Calculated properties

| crystal | system | theory | remark | result |
|---|---|---|---|---|
| OH⁻ attack on an AlCl₂(H₂O)-PH₂ cluster representing AlP with Al–P bond rupture in aqueous medium | 3 further explicit waters, etchant at 1 mol/L, hydrolysis | ωB97M-V/C-PCM//B3LYP-D4 | this method missed its lab check; the change with temperature is unreliable; a lower path may exist; the metal has fewer neighbors than in many solids, so may react far more easily than its film; the metal may hold too few waters; ωB97M-V's barriers on metals are below measured ones | log10 of the Eyring rate per bond in s⁻¹ (80 °C, 1 mol/L of etchant) 6.7 |
| amorphous In-Zn oxide (In:Zn = 1:2) | In atom (bonded to 5 O; 3.57 Å from the defect) at interstitial H (charge -1; as H on metal; nearest metals In at 1.9 Å, In at 2.0 Å, Zn at 2.8 Å, In at 2.9 Å and Zn at 3.1 Å) | HSE06 on r2SCAN geometries | such values missed their lab check, which had only other elements; a learned potential made the glass; usually not the lowest form at this charge | quadrupole coupling C_Q of ¹¹⁵In 192 MHz |
| bixbyite Dy₂O₃ | interstitial Ni, in the growth that favours it most, with chemical potentials relative to the elements of 0 eV for Ni | r2SCAN with HSE06 band edges | a lower state may be missing; the guest's 4f shell is frozen; not checked against measurements | formation energy with Fermi level at valence band top (charge +3) -3.82 eV; formation energy with Fermi level at valence band top (charge +2) -3.18 eV; formation energy with Fermi level at valence band top (charge +1) -0.43 eV; formation energy with Fermi level at valence band top (charge 0) 2.92 eV; formation energy with Fermi level in mid gap 2.27 eV |
| step HCOOH* → HCO* + OH* on the (111) surface of rhodium precovered with 1.9 (EtCp) per nm² | 1.57 nm² cell | rev-vdW-DF2 | - | C-O distance in the transition state (breaking bond) 2.03 Å; magnitude of the transition state's imaginary frequency (rigid slab) 223 cm-1; net Bader charge on the adsorbate in the transition state -0.68 e; zero-point correction to the forward barrier -0.04 eV |